Calculated properties

The band of the Si-O stretch of O bonded to B and Si (mixed with the B-O stretch of O bonded to B and Si; the lower in wavenumber of 2 such; one mode per cell) at the reacting site after the step B-O-H* + Hf(NMe2)4 → B-O-Hf(NMe2)3* + HNMe2 (earlier: BCl3 binds at O-H and loses Cl as HCl, then H2O replaces the grafted group's Cl with OH, releasing HCl (twice)) on SiO2(101) (α-cristobalite, 4.9 single silanols/nm²) (1.6 nm² cell) was studied in r2SCAN+rVV10 (remark: not checked against measurements; the product may have lower forms), where its IR intensity per cell from the dynamic dipole normal to the surface equals 7.1 km/mol.
Within DFT (PBEsol), the band of the symmetric Mo-Si stretch of SiH bonded to four Mo (one mode per cell) at the reacting site after the step SiH2Cl* → SiH2* + Cl* (earlier: SiH2Cl2 dissociates at its bond to Cl) on clean Mo(110) surface (1.1 nm² cell) (remark: not checked against measurements; the product may have lower forms) is found to have an IR intensity per cell from the dynamic dipole normal to the surface of 1.0 km/mol.
Within r2SCAN+rVV10, the band of the bend of OH bonded to two Hf (mixed with the Hf-O stretch of OH bonded to two Hf; the 4th highest in wavenumber of 4 such; one mode per cell) at the reacting site after the step O-H* + HfCl4 → O-HfCl3* + HCl on amorphous HfO2 with 6.7 OH per nm² (1.2 nm² cell) (remark: not checked against measurements; one small patch, and a learned potential made the glass; the product may have lower forms) is found to have an IR intensity per cell from the dynamic dipole normal to the surface of 16 km/mol.
The band of the rock of GeH3 bonded to Si (mixed with the motion of the slab's own bonds; 4 modes per cell) at the reacting site after the step Ge2H6(g) → GeH3* + GeH3* (at two top atoms that face each other across a trough (bare Si and bare Si)) on H-terminated Si(110) (apart from the reaction site) (1.3 nm² cell) was studied in DFT (PBEsol) (remark: not checked against measurements; the product may have lower forms; less sure, as it couples to atoms that were held), where its IR intensity per cell from the dynamic dipole normal to the surface equals 1.3 km/mol.